Simulation summary

At the r2SCAN level, a 180° wall with an (010) wall plane in the polar o-phase (Pca2_1) of HfO2 (with the tetragonal pattern reversed and the polar layers in register, which is locally Pbca, strained across the polar axis by 0% along a and +1.5% along b) (remark: not checked against measurements) shows a wall energy of -12.5 mJ/m², an E_b for whole-wall migration by one step, oxygen staying within its cation tetrahedron of 592.9 mJ/m² and a difference in polarization between the two sides of the wall, O staying in its cation tetrahedron of 99.7 μC/cm2.

At the PBEsol level, the 180° domain wall on (110) in polar orthorhombic (Pca21) ZrO2 (with the tetragonal pattern kept and the polar layers in register) (remark: not checked against measurements) shows a wall energy of 270.2 mJ/m², a domain-wall migration barrier for a one-step move of the whole wall, oxygen crossing the cation plane of 646.4 mJ/m² and a change in polarisation across the wall, with O crossing the cation plane of 132.6 μC/cm2.